DFT results

antiperovskite Ca$_{3}$GeN, Pb incorporated on the Ge sublattice (Pb$_\text{Ge}$), 1/8 substitution by r²SCAN+rVV10 -> density of electronic states g(E) within roughly 0.4 eV on either side of the Fermi level 0.622 states/eV per atom
MgSc$_{2}$Hf (space group P4/mmm), neutral missing Sc atom (v$_\text{Sc}$), simulation box of 48 atoms by DFT-HSE06 -> density of electronic states g(E) within roughly 0.4 eV on either side of the Fermi level 0.707 states/eV per atom
Pt$_{4}$Ag$_{5}$ (space group I4/mmm), neutral Pt-on-Ag antisite (Pt$_\text{Ag}$) (next to 6 Ag and 6 Pt), simulation box of 27 atoms by optB88-vdW -> density of electronic states g(E) within roughly 0.4 eV on either side of the Fermi level 0.762 states/eV per atom
Heusler Co$_{2}$FeSi, Re incorporated on the Si sublattice (Re$_\text{Si}$), 1/8 substitution by DFT-r2SCAN (remark: doubtful) -> density of electronic states g(E) within roughly 0.4 eV on either side of the Fermi level 0.416 states/eV per atom, near-E$_{F}$ spin polarization -9.38 %, net spin magnetisation per cell 50.03 μ_B, largest atomic spin magnetic moment 3.158 μ_B